| Crystal | Symmetry | System | Functional | Remark | E_surf [J m⁻²] |
|---|---|---|---|---|---|
| InGaNSb | P3m1 | (11-20) surface, 5.8 Å film | DFT-PBEsol | - | 0.41 |
| (10-10) hexagonal MgIn5 surface | P-62m | film thickness 15.1 Å | AM05 | doubtful: it includes the strain energy of another functional's geometry | 0.42 |